Computed values

Q: What does HSE give for the Ru_Ga defect (site 2 of 3) in triclinic ordered In₀.₆₂₅Ga₀.₃₇₅P₀.₆₂₅Sb₀.₃₇₅ [No. 1] (1 in 6) (remark: doubtful)?
A: The net magnetic moment of the simulation cell (spin only) is 0.500 μ_B and the maximum atom-resolved spin moment is 0.361 μ_B.

Q: What does HSEsol give for an ultrathin sheet of rhombohedral sodium uranium iodide Na₂UI₆ [No. 148] (1 layer)?
A: The valence band maximum below the vacuum level is 7.34 eV.

Q: What does BEEF-vdW give for tetragonal yttrium ruthenium fluoride Y₂RuF₂ [No. 139]?
A: The DOS near EF (about ±0.2 eV) is 0.215 states/eV per atom.

Q: What does HSE give for a (100) slab of orthorhombic LaCoO₃ (lanthanum cobaltite) [No. 62] (8.0 Å film)?
A: The valence band maximum below the vacuum level is 6.62 eV.

Task: estimate the r²SCAN result for the (110) surface of Ba2LaRhO6 [Fm-3m] (9.0 Å film).
Answer: magnetization M 0.20 μ_B/atom

Q: What does r2SCAN0 give for tetragonal Ag₂HgBr₄ (silver tetrabromomercurate) [No. 121]?
A: The calculated largest energy gap near the Fermi level is 3.259 eV and the calculated gap between the highest occupied and lowest unoccupied levels is 3.259 eV.

Q: What does optB86b-vdW give for the Cd_Pd defect in tetragonal strontium palladium germanide SrPdGe₃ [No. 107] (1 in 5) (remark: doubtful: it includes the strain energy of another functional's geometry)?
A: The substitution energy is 1.61 eV.

Q: What does r2SCAN+SOC give for the Al_Ge defect in tetragonal lanthanum palladium germanide LaPd₄Ge₂ [No. 136] (1 in 8) (remark: doubtful: it includes the strain energy of another functional's geometry)?
A: The substitution energy is -0.20 eV.

Task: estimate the GGA-PBEsol result for the neutral Bi_Mg defect in tetragonal magnesium bismuth oxide Mg₂BiO₄ [No. 141] (28-atom cell, from the pure elements).
Answer: E_form 3.87 eV

Task: estimate the rVV10 result for an ultrathin sheet of rhombohedral VSb₃Se₈ [No. 166] (2 layers).
Answer: magnetization M 0.09 μ_B/atom

Q: What does PBEsol+DMFT give for the Mn_Cr defect in rhombohedral sodium chromium hydride Na₃CrH₆ [No. 148] (1 in 7)?
A: The largest long-lived d-shell local moment in the paramagnetic state is 3.323 μ_B and the max. instantaneous d moment is 3.509 μ_B.

Task: estimate the HSE result for orthorhombic yttrium tungsten nitride YWN₃(010) surface [No. 40] (21.7 Å film).
Answer: specific surface energy 1.00 J m-2

Q: What does rVV10 give for Ag substituting for Sn in 2H-SnS2 [P-3m1] (1 in 9)?
A: The substitution energy is 2.48 eV.

Q: What does HSE12 give for an ultrathin sheet of rhombohedral ScSiSe₃ [No. 148] (2 layers)?
A: The electron affinity χ is 4.51 eV.

Q: What does vdW-DF-cx give for the neutral Mg_Zn defect (site 2 of 3) in monoclinic ordered Mg₀.₂Hg₀.₂Zn₀.₆Te [No. 8] (30-atom cell)?
A: The calculated largest energy gap near the Fermi level is 0.716 eV and the calculated gap between the highest occupied and lowest unoccupied levels is 0.716 eV.

Task: estimate the SOGGA result for monoclinic ordered Mg₀.₂₅Zn₀.₅Hg₀.₂₅S₀.₂₅Te₀.₇₅ [No. 6] (remark: doubtful: the gap is so narrow that the bands may be inverted).
Answer: hole conductivity effective mass (directional harmonic mean) 0.161 m_0

Q: What does SCAN+rVV10 give for a slab model of the (10-11) surface of magnesium tin phosphide MgSnP (about 8 Å thick (on the ordered crystal's own axes))?
A: The DOS near EF (about ±0.2 eV) is 0.454 states/eV per atom.

Task: estimate the HSE result for the neutral v_H defect (site 4 of 4) in alpha′-aluminum hydride (72-atom cell, Al-rich) (remark: doubtful: it includes the strain energy of another functional's geometry).
Answer: E_form 1.33 eV

Task: estimate the GGA-PBEsol result for tetragonal intermetallic Fe₃Co₃Pt₂Ni₂ [No. 99] (remark: without LO-TO splitting).
Answer: ω_max(Γ) 290 1/cm

Q: What does GGA-PBEsol give for the (010) surface of La3PtCu [C2/m] (8.1 Å film)?
A: The DOS near EF (about ±0.2 eV) is 1.085 states/eV per atom.

Task: estimate the WC result for Sr2Pd2Ga [C2/c] (remark: doubtful: it includes the strain energy of another functional's geometry).
Answer: enthalpy of formation -0.74 eV atom⁻¹

Q: What does r²SCAN give for a neutral Ta vacancy (site 2 of 3) in Ta7Nb9 [Pm-3m] (32-atom cell, Nb-rich)?
A: The E_form is 2.37 eV.

Q: What does r²SCAN give for the Zn_Al defect in tetragonal tantalum molybdenum aluminum nitride Ta₂MoAlN₂ [No. 129] (1 in 8)?
A: The DOS near EF (about ±0.4 eV) is 0.283 states/eV per atom.

Q: What does DFT-LDA give for the neutral v_In defect (site 5 of 5) in trigonal intermetallic Pd₂Ni₂AgIn₅ [No. 156] (30-atom cell, from the pure elements) (remark: doubtful: it includes the strain energy of another functional's geometry)?
A: The E_form is 2.85 eV.